r²SCAN gives an O atom (bonded to 1 Ga and 2 Zn; 3.07 Å from the defect) at an O vacancy (charge 0; the missing O was bonded to 2 In and 1 Ga; nearest metals Ga at 1.8 Å, In at 1.8 Å, In at 2.7 Å, Ga at 2.9 Å and Zn at 3.3 Å) in low-density amorphous InGaZnO4 (5.53 g/cm³) (remark: not checked against measurements; a learned potential made the glass; with the core hole its sign may differ) an initial-state oxygen 1s core-electron binding energy minus its mean value in the film without defects of -0.33 eV and a defect-induced initial-state shift in the O 1s binding energy of the same atom of -0.21 eV.